DFT results

Task: estimate the MACE-MPA-0 (machine-learned potential) result for the manganese aluminum lead silicide Mn2Al2PbSi in No. 99.
Answer: ΔE_f 0.01 eV atom⁻¹

Task: estimate the GFN1-xTB (tight binding) result for rocksalt TiN (ε = +1.6% along [111], all other strain components zero).
Answer: strain energy per atom 2.967 meV atom⁻¹ and uniaxial stress (tension positive) 5.757 GPa

Q: What does SevenNet-l3i5 (machine-learned potential) give for the tantalum niobium carbide TaNb2C3 in No. 139 (remark: without LO-TO splitting)?
A: The highest-frequency Γ mode without LO–TO splitting is 640 cm⁻¹.

Q: What does GGA-PBEsol give for the lanthanum yttrium oxide LaYO3 in No. 156 (ε = +1.5% along [0001], all other strain components zero)?
A: The average electron effective mass is 0.98 mₑ.

Task: estimate the LDA result for VNiCu intermetallic in No. 44 (+1.5% [001] uniaxial strain).
Answer: DOS at the Fermi level 0.671 states/eV per atom, average Fermi velocity 3.531 10⁵ m/s, strain energy per atom 2.166 meV atom⁻¹ and uniaxial stress (tension positive) 4.042 GPa

Task: estimate the PET-OMAD-S+D3(BJ) (machine-learned potential) result for ordered AlSe0.75S0.25 in No. 156 (remark: without LO-TO splitting).
Answer: highest-frequency Γ mode without LO–TO splitting 468 cm⁻¹

Experimentally, unstrained Ag2Se (P212121) has a density of 8.216 g/cm³ (288 K).
Q: What does GGA-PBE give for the silver selenide Ag2Se in No. 139 (+1% (001) biaxial strain)?
A: The a is 4.605 Å, the unit-cell edge length c is 6.312 Å, the ρ is 7.311 g cm⁻³, the mean nearest-neighbor separation is 2.791 Å, the shortest Ag–neighbor distance in the first coordination shell is 2.791 Å and the distance from Ag to its farthest first-shell neighbor is 2.791 Å.

Q: What does GGA-PBE give for the lithium cobalt phosphide LiCo6P4 in No. 187 (-1% (11-20) biaxial strain)?
A: The DOS near E_F (about ±0.4 eV) is 0.585 states/eV per atom, the strain energy per atom is 2.716 meV atom⁻¹ and the average in-plane normal stress (+ tensile, − compressive) is -3.792 GPa.

Q: What does PBE+U give for the cesium cadmium cobalt fluoride Cs4CdCo3F12 in No. 5?
A: The maximum local spin moment is 2.790 Bohr magnetons.

Q: What does r²SCAN give for ZrSiC2 in P63mc?
A: The lowest optical-branch frequency at the BZ center (negative for an imaginary mode) is 49.56 cm⁻¹.

Task: estimate the r²SCAN result for the hafnium titanium niobium nitride HfTiNbN3 in No. 156.
Answer: DOS near E_F (about ±0.2 eV) 0.374 states/eV per atom

Task: estimate the SevenNet-l3i5 (machine-learned potential) result for ZrIr4Ag intermetallic in No. 216.
Answer: mean atomic volume 17.2 Å^3/atom

Q: What does PW91 give for face-centered cubic Cd (remark: doubtful)?
A: The average Fermi velocity is 14.26 10⁵ m/s and the total energy relative to the hexagonal close-packed (A3) phase is 17.19 meV atom⁻¹.

Experimentally, unstrained GaN (wurtzite, P63mc) has a band gap of 3.5 eV (300 K).
Task: estimate the GW (G0W0 from PBE) result for wurtzite GaN (+2.4% (11-20) biaxial strain).
Answer: computed minimum direct energy gap 2.402 eV

Q: What does GGA-PBEsol give for Si2GeSn in P3m1 (+1% uniaxial strain along [0001])?
A: The computed VBM–CBM gap is 0.00 eV.

Task: estimate the GGA-PBEsol result for an isolated sheet of MoHfSe2Te2.
Answer: DOS near E_F (about ±0.2 eV) 0.623 states/eV per atom

Task: estimate the HSE result for Sr2AgO6I in Fm-3m (on the lattice of Ba2AgO6I).
Answer: computed VBM–CBM gap 0.98 eV

Task: estimate the GGA-PBE result for rock-salt MgSe in Fm-3m.
Answer: Poisson's ratio (Hill) 0.222, aggregate compressional wave velocity V_P 5.315 km/s, transverse sound velocity v_t of the polycrystalline aggregate 3.178 km/s and Debye temperature derived from elastic moduli 380.1 K

Task: estimate the GGA-PBE result for TiHfCN in P4/mmm (+1.5% biaxial strain in the (001) plane).
Answer: a 3.185 Å, unit-cell edge length c 4.475 Å, ρ 9.233 g cm⁻³, mean nearest-neighbor separation 2.237 Å, shortest Ti–neighbor distance in the first coordination shell 2.237 Å and distance from Ti to its farthest first-shell neighbor 2.252 Å

Q: What does PET-OMat-S (machine-learned potential) give for an isolated sheet of molybdenum sulfide MoS2 (both in-plane lattice constants changed by +1.2%)?
A: The lowest optical-branch frequency at the BZ center (negative for an imaginary mode) is 270.2 cm⁻¹.

Q: What does PET-MAD-S 1.6 (machine-learned potential) give for ordered Sr0.5Ca0.5SnO3 in No. 225?
A: The mean atomic volume is 13.2 Å^3/atom.

Task: estimate the r²SCAN result for an isolated sheet of InSb3Te6 (remark: doubtful).
Answer: EA 4.59 eV

Task: estimate the PET-OMat-S (machine-learned potential) result for ZrVSi2 in Cmmm.
Answer: mean atomic volume 15.6 Å^3/atom

Task: estimate the GGA-PBEsol result for ZnMgCd4Se2Te4 in No. 156.
Answer: a 4.421 Å, unit-cell edge length c 21.63 Å, ρ 5.479 g cm⁻³ and mean nearest-neighbor separation 2.670 Å

Task: estimate the r²SCAN+rVV10 result for rock-salt NaBr in Fm-3m (+2.4% biaxial strain in the (001) plane).
Answer: strain energy per atom 3.521 meV atom⁻¹ and average in-plane normal stress (+ tensile, − compressive) 1.328 GPa

Task: estimate the r²SCAN result for SnVS3Se in No. 156 (remark: doubtful: it includes the strain energy of another functional's geometry).
Answer: ΔE_f -0.67 eV atom⁻¹

Q: What does SevenNet-l3i5 (machine-learned potential) give for ordered In0.5Ga0.5AlSe3 in No. 146 (remark: without LO-TO splitting)?
A: The highest-frequency Γ mode without LO–TO splitting is 269 cm⁻¹.

Task: estimate the TPSS result for η-AuSn4 in Ccce.
Answer: DOS near E_F (about ±0.2 eV) 0.435 states/eV per atom

Task: estimate the PBE+D3(BJ) result for Mg3ZnO4 in Cmmm (-0.8% uniaxial strain along [010]) (remark: doubtful).
Answer: directionally averaged hole effective mass (harmonic mean) 1.527 mₑ

Q: What does TPSS give for Ti3MoAl8 in Amm2?
A: The computed VBM–CBM gap is 0.00 eV.

Task: estimate the PET-OMat-S (machine-learned potential) result for SrBaRu2O6 in Fm-3m (remark: without LO-TO splitting).
Answer: highest-frequency Γ mode without LO–TO splitting 618 cm⁻¹

Task: estimate the PBE+D3(BJ) result for ordered WSe1.5Te0.5 in No. 31.
Answer: ρ 9.626 g cm⁻³, mean nearest-neighbor separation 2.568 Å, a 3.333 Å, b 13.16 Å, unit-cell edge length c 5.760 Å and average distance from the W site to its 6 nearest neighbors 2.584 Å